Computed values

PBEsol on rescaled r²SCAN geometries predicts that O at a vacancy trap on the Al sublattice of Al3Ti (I4/mmm, #139) (the lowest of the inequivalent Al sites) (remark: not checked against measurements) has a log10 of the vacancies per host atom needed to trap half of the O (100 °C) of -18.3, a log10 of the vacancies per host atom needed to trap half of the O (400 °C) of -10.4 and a log10 of the vacancies per host atom needed to trap half of the O (800 °C) of -6.8.
RPBE on rescaled r²SCAN geometries gives O at a vacancy trap on the Ti sublattice of Ti2N (P42/mnm, #136) (remark: not checked against measurements) a log10 of the vacancies per host atom needed to trap half of the O (100 °C) of -6.5, a log10 of the vacancies per host atom needed to trap half of the O (400 °C) of -3.8 and a log10 of the vacancies per host atom needed to trap half of the O (800 °C) of -2.6.
PBEsol on rescaled r²SCAN geometries predicts that vacancy-trapped oxygen in Mo (Im-3m, #229) (remark: not checked against measurements) has a log10 of the vacancies per host atom needed to trap half of the O (100 °C) of -35.9, a log10 of the vacancies per host atom needed to trap half of the O (400 °C) of -19.6 and a log10 of the vacancies per host atom needed to trap half of the O (800 °C) of -12.0.
r2SCAN meta-GGA predicts that O at a vacancy trap on the Co sublattice of AlCo (Pm-3m, #221) (remark: not checked against measurements; run without spin, though r2SCAN would give the crystal moments) has a log10 of the vacancies per host atom needed to trap half of the O (100 °C) of -29.2, a log10 of the vacancies per host atom needed to trap half of the O (400 °C) of -16.3 and a log10 of the vacancies per host atom needed to trap half of the O (800 °C) of -10.3.
RPBE on rescaled r²SCAN geometries predicts that O at a vacancy trap on the Ti sublattice of TiSi2 (Cmcm, #63) (remark: not checked against measurements) has a log10 of the vacancies per host atom needed to trap half of the O (100 °C) of -14.7, a log10 of the vacancies per host atom needed to trap half of the O (400 °C) of -8.5 and a log10 of the vacancies per host atom needed to trap half of the O (800 °C) of -5.7.
r²SCAN on rescaled RPBE geometries gives vacancy-trapped oxygen in Ni (Fm-3m, #225) (ferromagnetic) (remark: not checked against measurements; this functional tends to overestimate metals' moments) a log10 of the vacancies per host atom needed to trap half of the O (100 °C) of -21.4, a log10 of the vacancies per host atom needed to trap half of the O (400 °C) of -12.4 and a log10 of the vacancies per host atom needed to trap half of the O (800 °C) of -8.2.
RPBE on rescaled r²SCAN geometries predicts that O at a vacancy trap on the Cu sublattice of Al2Cu (I4/mcm, #140) (remark: not checked against measurements) has a log10 of the vacancies per host atom needed to trap half of the O (100 °C) of -2.5, a log10 of the vacancies per host atom needed to trap half of the O (400 °C) of -1.9 and a log10 of the vacancies per host atom needed to trap half of the O (800 °C) of -1.6.
PBEsol on rescaled r²SCAN geometries predicts that O at a vacancy trap on the N sublattice of Ta2N (P-31m, #162) (the lowest of the inequivalent N sites) (remark: not checked against measurements) has a log10 of the vacancies per host atom needed to trap half of the O (100 °C) of -25.2, a log10 of the vacancies per host atom needed to trap half of the O (400 °C) of -14.3 and a log10 of the vacancies per host atom needed to trap half of the O (800 °C) of -9.2.